1. Ir3Ge (I4/mcm): GGA-PBEsol energy of formation -0.11 eV/atom
2. gamma-copper molybdate: GGA-PBEsol (remark: doubtful) energy of formation -1.49 eV/atom
3. AgCu2Al4 (R-3m): HSE06 hybrid DFT (remark: doubtful: it includes the strain energy of another functional's geometry) energy of formation -0.02 eV/atom
4. Ni2PTe2 (P63/mmc): r2SCAN+rVV10 energy of formation -0.27 eV/atom
5. Cd4Au4InSn3 (P-43m): PET-OMat-S (machine-learned potential) energy of formation -0.21 eV/atom
6. Hf3Zn3N (Fd-3m): MACE-MPA-0 (machine-learned potential) energy of formation -0.74 eV/atom
7. rhenium trioxide (P6/mmm): r2SCAN meta-GGA energy of formation -1.37 eV/atom; vs measured: ReO3 (cubic, Pm-3m): formation enthalpy = -610.9 kJ/mol (298 K)
8. Mg2Zn5O7 (Immm): PBEsol+D3(BJ) (remark: doubtful: it includes the strain energy of another functional's geometry) energy of formation -1.85 eV/atom
9. Tl2PdClBr3 (Amm2): HSE06 hybrid DFT energy of formation -0.87 eV/atom
10. NiSn (P63/mmc): r2SCAN meta-GGA energy of formation -0.21 eV/atom; vs measured: NiSn (phase not stated): formation enthalpy = -62.7 kJ/mol (298 K)
11. Pd3Au2Mg (Cmmm): r2SCAN-L (remark: doubtful: it includes the strain energy of another functional's geometry) energy of formation -0.35 eV/atom
12. MoInO4 (Cmmm): r2SCAN+rVV10 energy of formation -2.01 eV/atom
13. TaPt (P4/mmm): r2SCAN meta-GGA energy of formation -0.69 eV/atom
14. NaHfZr2O6 (Cm): GAM (remark: doubtful: it includes the strain energy of another functional's geometry) energy of formation -2.59 eV/atom
15. SrCaO2 (I41/amd): vdW-DF-C09 energy of formation -3.20 eV/atom
16. YInIr2O7 (Imma): SevenNet-l3i5 (machine-learned potential) energy of formation -1.60 eV/atom
17. Ir2Al8Ge (C2/m): SCAN+rVV10 (remark: doubtful: it includes the strain energy of another functional's geometry) energy of formation -0.57 eV/atom
18. AuSn4 (I41/a): MACE-MPA-0 (machine-learned potential) energy of formation -0.06 eV/atom; vs measured: AuSn4 (phase not stated): formation enthalpy = -9.25 kcal/mol (298.15 K)
19. InAg3Ga4S8 (P4/m): GGA-PBEsol energy of formation -0.46 eV/atom
20. Ta2Re4W (C2/m): r2SCAN meta-GGA energy of formation -0.14 eV/atom
21. ZrRhGa (P-62m): r2SCAN meta-GGA energy of formation -0.90 eV/atom
22. Cs4CrSe3S (Cm): r2SCAN meta-GGA energy of formation -1.19 eV/atom
23. Pt2Fe2NiSi2 (Cm): HSE06 hybrid DFT energy of formation -0.51 eV/atom
24. Ba2Sr4Bi3O2 (I4/mmm): HSE06 hybrid DFT (remark: doubtful: it includes the strain energy of another functional's geometry) energy of formation -1.63 eV/atom
25. Sr2CaPt7Al2 (R-3m): r2SCAN meta-GGA energy of formation -1.05 eV/atom
26. MgHgSi2P4 (I-4): GGA-PBEsol energy of formation -0.27 eV/atom
27. Sc3VRu4 (P4/mmm): optB88-vdW (remark: doubtful: it includes the strain energy of another functional's geometry) energy of formation -0.57 eV/atom
28. CdHg5S2Se2Te2 (C2): MS2 (remark: doubtful: it includes the strain energy of another functional's geometry) energy of formation -0.21 eV/atom
29. TaSnSSe3 (Pm), 2D sheet, thickness 1 layer: optPBE-vdW energy of formation -0.55 eV/atom
30. Ta3Mo5 (Im-3m): r2SCAN+SOC energy of formation -0.17 eV/atom
31. Ag8Al (I4/mmm): DFT-LDA (remark: doubtful: it includes the strain energy of another functional's geometry) energy of formation -0.03 eV/atom
32. ordered Cs1.5Rb0.5AgBi (Pm): PET-OMat-S (machine-learned potential) energy of formation -0.33 eV/atom